crystal; method; remark; 0 K thermochemical threshold energy [eV]
gas-phase EI fragmentation GaBr₃ + e⁻ → [GaBr₂]⁺ + Br + 2e⁻; PBE0-D3(BJ)//ωB97X-D3(BJ); not checked against measurements; 11.30